C on Si's site next to a vacancy of O in α-quartz SiO2 in P3221 (charge -2) was studied in r2SCAN meta-GGA (remark: such values missed their lab check), where its initial-state ΔBE(O 1s) vs. defect-free crystal (single atom at r = 1.4 Å from defect center) equals -1.95 eV, its initial-state ΔBE(O 1s) vs. defect-free crystal (single atom at r = 1.8 Å from defect center) equals -2.04 eV, its initial-state ΔBE(O 1s) vs. defect-free crystal (single atom at r = 2.6 Å from defect center) equals -5.00 eV, its initial-state ΔBE(O 1s) vs. defect-free crystal (single atom at r = 2.8 Å from defect center) equals -1.85 eV, its initial-state ΔBE(O 1s) vs. defect-free crystal (single atom at r = 3.0 Å from defect center) equals -2.08 eV and its initial-state ΔBE(O 1s) vs. defect-free crystal (single atom at r = 3.1 Å from defect center) equals -2.21 eV.